crystal; space group; system; method; result; experimental value
InPt4La2Si3; P-4m2; neutral Si vacancy (VSi) (4-fold site), pure-element reservoirs, 30-atom supercell; r2SCAN; energy of formation 1.4 eV; -
Fe4MnW; F-43m; neutral Fe vacancy (VFe), pure-element reservoirs, 24-atom supercell; SevenNet-0 (machine-learned potential); energy of formation 0.8 eV; -
SnNb8; I4/mmm; -; MS-B86bl; density of states N(E) averaged over approximately EF ± 0.2 eV 1.117 states/eV per atom; -
CaF2; Fm-3m; -; M06; "calculated maximum gap around the Fermi energy 9.245 eV; calculated gap between the highest occupied and lowest unoccupied levels 9.245 eV"; band gap 11.8 eV (indirect)
MoTaAs4; Cm; -; r2SCAN; density of states N(E) averaged over approximately EF ± 0.4 eV 0.424 states/eV per atom; -
ZrTiV2N4; R-3m; -; HSE06; density of states N(E) averaged over approximately EF ± 0.4 eV 0.461 states/eV per atom; -
(010) In2Ni2Ca surface; C2/m; 11.9 Å slab; r2SCAN+rVV10; work function φ 3.8 eV; -
CdBaOPo; P6_3mc; -; WC; "calculated maximum gap around the Fermi energy 0.736 eV; calculated gap between the highest occupied and lowest unoccupied levels 0.736 eV"; -